DFT results

| Compound | Space group | System | Theory | min. optical phonon freq. at Γ (imag. as negative) [1/cm] |
|---|---|---|---|---|
| Cs$_{2}$CaZn$_{2}$Se$_{3}$S | #8 | on the lattice of Cs2SrZn2Se3S | HSE06 | 38.60 |
| L12 AuNi$_{3}$ | - | - | r²SCAN | 123.6 |